Calculated properties

Crystal, Space group, System, Functional, Result, experiment
ScCu4Cd, F-43m, -1.2% biaxial strain in the (110) plane, r²SCAN, crystallographic density Dx 8.115 g/cm3; average nearest-neighbour interatomic distance 2.583 Å; minimum first-shell coordination distance d_min of Cu 2.439 Å; distance from copper to the furthest atom in its first coordination sphere 2.499 Å; strain component in the direction normal to (110) 0.951 %, -
Au₂SiS₃, Cmc2₁, -, r²SCAN, crystallographic density Dx 6.002 g/cm3; average nearest-neighbour interatomic distance 2.201 Å; unit-cell edge length a 12.39 Å; lattice parameter b 7.811 Å; unit cell dimension c 5.928 Å; average distance from the Au site to its 4 nearest neighbors 2.650 Å, -
ZrTe₂ (zirconium(IV) telluride), R3̄m, -, r2SCAN+D3(BJ), crystallographic density Dx 5.999 g/cm3; average nearest-neighbour interatomic distance 2.904 Å; unit-cell edge length a 3.986 Å; unit cell dimension c 20.91 Å; average distance from the Zr site to its 6 nearest neighbors 2.904 Å, ZrTe2 (P-3m1): density 6.38 g/cm³
AgAsSe₂, R3m, -, HSE06, crystallographic density Dx 6.532 g/cm3; average nearest-neighbour interatomic distance 2.737 Å; unit-cell edge length a 3.826 Å; unit cell dimension c 20.50 Å; average distance from the Ag site to its 6 nearest neighbors 2.899 Å, -
Ca₃W₂O₉, R3̄m, -, HSE06, crystallographic density Dx 6.247 g/cm3; average nearest-neighbour interatomic distance 1.999 Å; unit-cell edge length a 5.428 Å; unit cell dimension c 19.75 Å; average distance from the Ca site to its 12 nearest neighbors 2.718 Å, -
SrCdNBr, R3̄m, -, r²SCAN, crystallographic density Dx 5.770 g/cm3; average nearest-neighbour interatomic distance 2.631 Å; unit-cell edge length a 3.788 Å; unit cell dimension c 40.84 Å; average distance from the Cd site to its 3 nearest neighbors 2.435 Å, -
HfTiCN, Pmn2₁, -, r²SCAN, crystallographic density Dx 9.080 g/cm3; average nearest-neighbour interatomic distance 2.218 Å; unit-cell edge length a 3.136 Å; lattice parameter b 5.423 Å; unit cell dimension c 5.429 Å; average distance from the Ti site to its 6 nearest neighbors 2.256 Å, -
ordered Mg₀.₈Cd₀.₂S, R3m, -, r²SCAN, crystallographic density Dx 2.645 g/cm3; average nearest-neighbour interatomic distance 2.458 Å; unit-cell edge length a 4.035 Å; unit cell dimension c 49.41 Å; average distance from the S site to its 4 nearest neighbors 2.471 Å, -
Cd4SO3, P-43m, -, r²SCAN, crystallographic density Dx 5.977 g/cm3; average nearest-neighbour interatomic distance 2.260 Å; unit-cell edge length a 5.280 Å; average nearest-neighbor distance around S (CN = 4) 2.479 Å; average nearest-neighbor distance around O (CN = 4) 2.229 Å, -
CsKPbF6, P3m1, -, HSE06, crystallographic density Dx 4.745 g/cm3; average nearest-neighbour interatomic distance 2.262 Å; unit-cell edge length a 6.336 Å; unit cell dimension c 4.964 Å; average nearest-neighbor distance around Cs (CN = 12) 3.167 Å; average nearest-neighbor distance around K (CN = 12) 3.190 Å, -
K₂CaZn₂Te₄, C2/m, -, r²SCAN, crystallographic density Dx 4.263 g/cm3; average nearest-neighbour interatomic distance 2.905 Å; unit-cell edge length a 16.79 Å; lattice parameter b 4.406 Å; unit cell dimension c 8.508 Å; conventional unit-cell parameter β 109.9 deg, -
β-nickel monoaluminide, -, uniaxially strained by -1% along [110], r²SCAN, crystallographic density Dx 6.093 g/cm3; average nearest-neighbour interatomic distance 2.468 Å; minimum first-shell coordination distance d_min of Al 2.468 Å; distance from aluminum to the furthest atom in its first coordination sphere 2.483 Å; average lateral strain 0.257 %, unstrained NiAl (Pm-3m): density 5.9 g/cm³ (298 K)